Calculated properties

tantalum carbide TaC (space group No. 186), nitrogen dopant on a carbon site (site 1 of 2), 1/16 substitution by DFT (PBEsol) → DOS near E_F (about ±0.4 eV) 0.377 states/eV per atom
RhPb2 (space group I4/mcm), neutral Rh vacancy, 24-atom cell by DFT (PBE) → DOS near E_F (about ±0.4 eV) 0.601 states/eV per atom
tantalum tungsten molybdenum phosphide TaWMo2P4 (space group No. 8), neutral phosphorus-site vacancy (next to 3 Mo, 1 Ta and 2 W), 24-site supercell by DFT (PBE) → DOS near E_F (about ±0.4 eV) 0.537 states/eV per atom
NbSiC2 (space group P3m1) by DFT (PBEsol) → DOS near E_F (about ±0.4 eV) 0.364 states/eV per atom
intermetallic SrIr2 (space group No. 227) by DFT (PBEsol) (remark: doubtful: the average over energy may be far from the value at the Fermi level itself, and can even change the other way) → DOS near E_F (about ±0.4 eV) 0.958 states/eV per atom
LuAlB4 (space group Cmmm) by r2SCAN meta-GGA (remark: doubtful) → DOS near E_F (about ±0.4 eV) 0.112 states/eV per atom
titanium niobium vanadium nitride Ti2NbVN4 (space group No. 47) by r2SCAN meta-GGA → DOS near E_F (about ±0.4 eV) 0.555 states/eV per atom
A15 V3Ir (space group No. 223), nickel dopant on an iridium site, Ni doping level: 12.5% by DFT (PBEsol) → DOS near E_F (about ±0.4 eV) 0.881 states/eV per atom